Calculated properties

When an isolated sheet of silicon ditelluride (SiTe2) is calculated with optB86b-vdW, the work function Φ is 5.01 eV.
When a neutral C vacancy (site 4 of 4) in SnC (space group P63mc) (48-atom cell) is calculated with PBEsol, the mean radial shift ⟨Δr⟩ of the defect's first neighbours (negative if inward) is -0.101 Å and the greatest distance moved by any host atom is 0.113 Å.
When neutral lithium on the antimony site in LiSbTe2 (space group R-3m) (biaxially strained by -1% in the (0001) plane (ordered-cell indices), supercell of 28 atoms) is calculated with revPBE+D3(BJ), the calculated widest DOS gap near the Fermi level E_F is 1.034 eV and the calculated energy gap between occupied and unoccupied states is 0.000 eV.
We ran rSCAN on the (010) surface of Mo3WSi8 (space group Immm) (11.8 Å film) and found that its D(E) averaged from about 0.2 eV below to about 0.2 eV above E_F is 0.274 states/eV per atom.
When Zn substituting for Al in Al2Cu (space group P-3m1) (25% Zn) is calculated with AM05, the D(E) averaged from about 0.4 eV below to about 0.4 eV above E_F is 0.314 states/eV per atom.
When an isolated sheet of Sn3Se3S2O is calculated with PBEsol, the average nearest-neighbor distance ⟨d_NN⟩ is 2.419 Å, the vertical height h between the lowest and highest atoms is 3.263 Å, the unit-cell parameter a is 6.302 Å, the b lattice parameter is 6.303 Å, the average bond length from Se to its 3 closest atoms is 2.682 Å and the average bond length from O to its 3 closest atoms is 2.166 Å.
We ran r²SCAN on a calcium substitutional on yttrium in AgYMg (space group P31m) (1/9 substitution) and found that its substitution energy E_sub is 0.20 eV.
We ran SevenNet-l3i5 (machine-learned potential) on the neutral silver self-interstitial in Ag5Au (space group P-3m1) (24-atom host supercell, Au-rich regime) and found that its energy of formation is 3.79 eV.
We ran PBE on the neutral zinc vacancy in zinc silicon nitride (ZnSiN2) (space group P3m1) (36-atom supercell) (remark: doubtful) and found that its net magnetic moment of the simulation cell (spin only) is 0.222 μB and its largest local magnetic moment (spin contribution) is 0.050 μB.
When the neutral nitrogen interstitial in Pd6GeSi2 (space group P3) (27-atom supercell) is calculated with PBE, the D(E) averaged from about 0.4 eV below to about 0.4 eV above E_F is 0.269 states/eV per atom.
We ran PET-OMat-S (machine-learned potential) on the (001) surface of AuNiSn (space group I4/mmm) (12.5 Å film) and found that its surface energy is 0.56 J/m2.
We ran PBE on LaCeBr6 (space group P-6) and found that its largest local magnetic moment (spin contribution) is 0.994 μB.
We ran PBEsol on a (11-20)-oriented Si2CGe surface (space group R3m) (thickness t = 10.0 Å) and found that its work function Φ is 4.48 eV.
When a (100)-oriented RbCsSe surface (space group P4/nmm) (thickness t = 8.6 Å) is calculated with PW91 (remark: doubtful: it includes the strain energy of another functional's geometry), the surface energy is 0.26 J/m2.
We ran PBEsol on the (110) surface of Heusler Co2MnSi (space group Fm-3m) (7.9 Å film) and found that its work function Φ is 4.88 eV.
When CuPbSrO3 (space group Imm2) is calculated with MACE-MPA-0 (machine-learned potential), the cell volume per atom is 15.3 Å³/atom.
We ran PBEsol on MoWGe2Si2 (space group C2/m) and found that its unit-cell parameter a is 8.639 Å, its b lattice parameter is 3.250 Å and its c is 6.507 Å.
We ran PBE on ZnMgSe2 (space group P63mc) and found that its calculated widest DOS gap near the Fermi level E_F is 1.554 eV and its calculated energy gap between occupied and unoccupied states is 1.554 eV.
When a (11-20)-oriented NbSiC2 surface (space group P3m1) (thickness t = 6.4 Å) is calculated with r²SCAN, the calculated VBM–CBM gap is 0.00 eV.
When MgInAlO4 (space group R3m) is calculated with PBE (remark: doubtful: it includes the strain energy of another functional's geometry), the formation energy from the elements is -2.38 eV atom⁻¹.
When the (111) surface of Mo (space group Im-3m) (6.3 Å film) is calculated with PBEsol, the D(E) averaged from about 0.2 eV below to about 0.2 eV above E_F is 1.057 states/eV per atom.
When the neutral sulfur self-interstitial in stannite CZTS (32-atom supercell, referenced to the pure elements) is calculated with PBEsol, the energy of formation is 1.98 eV.
When an isolated sheet of HfSeTe (space group P3m1) (number of layers: 1) is calculated with optB86b-vdW, the D(E) averaged from about 0.2 eV below to about 0.2 eV above E_F is 0.205 states/eV per atom.
When a neutral Si vacancy (next to 4 Si) in GeSi5 (space group Imm2) (30-atom cell) is calculated with PBEsol, the mean radial shift ⟨Δr⟩ of the defect's first neighbours (negative if inward) is -0.340 Å and the greatest distance moved by any host atom is 0.453 Å.